NbVW₂ (Cm) was studied in WC (remark: doubtful: it includes the strain energy of another functional's geometry), where its E − E(P2/m order, 50% unlike pairs) equals -1.016 meV atom⁻¹.